r2SCAN predicts that Sc4Se3S2 [C2/m] has an E_f of -2.02 eV per atom.
r2SCAN with HSE06 band edges gives a H interstitial defect (H_i) in cation-ordered rock salt lithium orthoniobate (remark: further charges may be stable) an E(-1/+1) - E_VBM of 4.61 eV and an E_CBM - E(-1/+1) of 0.90 eV.